[r²SCAN] Cu1 Fe2 Mo3 N1 [Fd-3m]: bulk modulus = 253 GPa
[r²SCAN+rVV10] As2 Be3 Po2 Si1 [P-4m2]: bulk modulus = 67 GPa
[r²SCAN+U] Ba6 Ni5 O15 [R32]: bulk modulus = 109 GPa
[r²SCAN+D4] TeS2 [R-3m]: bulk modulus = 30 GPa
[r²SCAN] Cu3 Ni1 O6 Pd2 [I4_122]: bulk modulus = 178 GPa
[r²SCAN] Bi1 Ni1 O21 Pb6 Si6 Tl1 [R3c]: bulk modulus = 44 GPa
[r²SCAN+rVV10] Cu1 Mo2 N4 Na1 [R-3m]: bulk modulus = 196 GPa
[r²SCAN+rVV10] In2 S2 Se2 Sr1 [F222]: bulk modulus = 35 GPa